At the r²SCAN level, orthorhombic Ga2MnSc3 (space group Cmmm, no. 65) shows a spin wave stiffness D of 766 meV Å² and an exchange stiffness of 7.9 pJ/m.

According to r²SCAN, face-centered cubic palladium has a spin wave stiffness D of 980 meV Å² and an exchange stiffness of 11 pJ/m.

At the r²SCAN level, orthorhombic CuIrNi2 (space group Cmmm, no. 65) shows a spin wave stiffness D of 550 meV Å² and an exchange stiffness of 6.3 pJ/m.

According to r²SCAN, Pd3Pt (space group I4/mmm) has a spin wave stiffness D of 937 meV Å² and an exchange stiffness of 11 pJ/m.

At the r²SCAN level, orthorhombic AgPd4 (space group Immm, no. 71) shows a spin wave stiffness D of 700 meV Å² and an exchange stiffness of 4.3 pJ/m.

According to r²SCAN, orthorhombic iron monoboride (FeB) (space group Cmcm, no. 63) has a spin wave stiffness D of 407 meV Å² and an exchange stiffness of 19 pJ/m.

At the r²SCAN level, hexagonal Co6P4Ti (space group P-6m2, no. 187) shows a spin wave stiffness D of 329 meV Å² and an exchange stiffness of 4.4 pJ/m.

At the r²SCAN level, trigonal Ba3Fe2O9Ti (space group P-3m1, no. 164) shows a spin wave stiffness D of 164 meV Å² and an exchange stiffness of 2.8 pJ/m.